Q: What does r2SCAN meta-GGA give for a (0 0 1)-oriented surface of aurostibite (gold diantimonide) (film thickness 6.8 Å) (remark: doubtful: it includes the strain energy of another functional's geometry)?
A: The surface energy σ is 0.46 J m-2.

Task: estimate the DFT-LDA result for the neutral Ge vacancy (V_Ge) (site 1 of 5) in Ge₅Si₇ in P3m1, trigonal (supercell size: 36 atoms, chemical potential limit: Si-rich) (remark: doubtful: it includes the strain energy of another functional's geometry).
Answer: E_f 2.62 eV

Q: What does r2SCAN meta-GGA give for the neutral In vacancy (V_In) in intermetallic LuAu₂In in Fm3̄m, cubic (cell size N_atoms = 32)?
A: The average outward displacement of the defect's nearest neighbors is -0.154 angstrom and the maximum host-atom displacement is 0.154 angstrom.

Q: What does DFT (PBEsol) give for a (1 0 0)-oriented surface of tantalum niobium oxide TaNbO₅ in Pmn2₁, orthorhombic (film thickness 7.7 Å)?
A: The surface energy σ is 0.68 J m-2.

Task: estimate the r2SCAN meta-GGA result for As on the C site (As_C) in zinc-blende germanium carbide in F4̄3m, cubic (1-in-16 replacement).
Answer: ΔE_sub 2.64 eV

Task: estimate the HSE06@PBE result for CdI2-type hafnium(IV) selenide.
Answer: theoretical VBM–CBM gap 1.01 eV
Experiment gives it a band gap of 1.1 eV.

Task: estimate the SevenNet-l3i5 (machine-learned potential) result for ordered Hf₀.₅Zr₀.₅O₂(1 0 0) in Pmmn, orthorhombic (film thickness 5.3 Å).
Answer: surface energy σ 1.60 J m-2

Q: What does DFT (PBEsol) give for the rubidium iron arsenide RbFe₂As₂ in I4/mmm, tetragonal?
A: The near-Fermi-level density of states (DOS, window half-width ≈ 0.4 eV) is 0.779 states/eV per atom, the spin polarisation near the Fermi level is -55.58 % and the largest on-site spin moment is 0.829 μB.

Q: What does PBE+D3 give for a 2D sheet of AuCuO₄F₂ in C2, monoclinic (2-layer)?
A: The electron affinity is 5.97 eV.

Task: estimate the HSE06 hybrid DFT result for rock-salt calcium monotelluride(1 1 0) (film thickness 6.7 Å).
Answer: ionization energy 4.35 eV

Task: estimate the DFT-LDA result for Pd₁₆SbPI₂ in I4̄, tetragonal.
Answer: theoretical VBM–CBM gap 0.00 eV

Q: What does PET-OMat-S (machine-learned potential) give for intermetallic RuNi₃ in Pmmn, orthorhombic?
A: The bulk modulus is 188 GPa.

Task: estimate the DFT-LDA result for neutral interstitial C (Cᵢ) in calcium indium nitride Ca₄In₂N in I4₁/amd, tetragonal (cell size N_atoms = 28).
Answer: near-Fermi-level density of states (DOS, window half-width ≈ 0.4 eV) 0.375 states/eV per atom

Q: What does PBE0@PBE give for chalcopyrite magnesium silicon nitride?
A: The theoretical width of the largest electronic gap close to EF is 5.439 eV and the theoretical energy of the lowest unoccupied state relative to the highest occupied state is 5.439 eV.
Measurements on MgSiN2 (Pna21) find a band gap of 5.6 eV (X-ray emission and absorption).

Q: What does r2SCAN meta-GGA give for the neutral Ge vacancy (V_Ge) (next to 3 Si and 1 Sn) in ordered Sn₀.₁₂₅Ge₀.₆₂₅Si₀.₂₅ in P3m1, trigonal (32-atom supercell, referenced to the pure elements)?
A: The E_f is 1.85 eV.

Task: estimate the PET-MAD-S 1.6 (machine-learned potential) result for B27 titanium monosilicide(1 0 0) (film thickness 13.1 Å).
Answer: surface energy σ 2.66 J m-2

Q: What does WC give for C₂Si(112̄0) in P3m1, trigonal (film thickness 4.4 Å) (remark: doubtful: it includes the strain energy of another functional's geometry)?
A: The surface energy σ is 2.38 J m-2.

Q: What does DFT (PBEsol) give for N substituting for O (next to 1 Ge and 2 Ti) in HfTi2GeO8 in P2/m (1 in 16)?
A: The total spin moment ms of the cell is 1 μB and the largest on-site spin moment is 0.691 μB.

Task: estimate the PBE+D3(BJ) result for the cadmium mercury chloride Cd₂HgCl₆ in C2/m, monoclinic.
Answer: me* 0.46 m_e

Task: estimate the DFT (PBEsol) result for a sheet of InGaS2 in R3m (1 layer).
Answer: me* 0.21 m_e

Q: What does revPBE give for a (1 1 0)-oriented surface of platinum palladium silicide PtPdSi₂ in Pmc2₁, orthorhombic (film thickness 9.2 Å) (remark: doubtful: it includes the strain energy of another functional's geometry)?
A: The surface energy σ is 1.04 J m-2.

Q: What does HSE06@PBE give for a 2D sheet of ordered Hf₀.₅Zr₀.₅Se₂ in P2/c, monoclinic (thickness 1 layer)?
A: The theoretical lowest direct band-gap energy E_dir is 1.422 eV.

Task: estimate the DFT-LDA result for a 2D sheet of lead zinc oxide PbZnO₂ in P4mm, tetragonal (thickness 1 layer).
Answer: mh* (harmonic average over directions) 0.547 m_e

Q: What does DFT (PBEsol) give for the (110) surface of zinc-blende FeN in F-43m (5.9 Å film) (remark: doubtful)?
A: The ionization energy is 5.21 eV.

Task: estimate the MACE-MPA-0 (machine-learned potential) result for intermetallic RuCoNi₂ in Cm, monoclinic.
Answer: V/N 11.9 Å^3/atom

Task: estimate the DFT (PBE) result for a 2D sheet of ordered PtTe₁.₂₅S₀.₇₅ (remark: doubtful).
Answer: electron affinity 4.12 eV

Task: estimate the AM05 result for ordered Si₀.₅Sn₀.₅ in P3m1, trigonal (remark: doubtful).
Answer: near-Fermi-level density of states (DOS, window half-width ≈ 0.4 eV) 0.149 states/eV per atom

Task: estimate the DFT (PBEsol) result for a (112̄0)-oriented surface of lithium iron nitride LiFeN in P6₃mc, hexagonal (film thickness 7.3 Å) (remark: doubtful).
Answer: average nearest-neighbor distance ⟨dNN⟩ 1.850 angstrom, geometric slab thickness excluding atomic radii 6.166 angstrom and min. internuclear distance 1.713 angstrom

Task: estimate the DFT (PBE) result for lithium manganese arsenate in Pnma, orthorhombic (remark: not the ground state).
Answer: V/N 12.0 Å^3/atom

Q: What does DFT (PBE) give for intermetallic MoFePt₂(1 1 0) in P4/mmm, tetragonal (film thickness 3.8 Å)?
A: The near-Fermi-level density of states (DOS, window half-width ≈ 0.2 eV) is 0.847 states/eV per atom and the largest on-site spin moment is 3.094 μB.

Q: What does DFT (PBEsol) give for the (11-20) surface of In5PAsSb3 in R3m (8.9 Å film)?
A: The surface energy σ is 0.43 J m-2.

Q: What does r2SCAN+rVV10 give for the hafnium tantalum selenide HfTaSe₄ in P3̄m1, trigonal?
A: The near-Fermi-level density of states (DOS, window half-width ≈ 0.4 eV) is 0.327 states/eV per atom.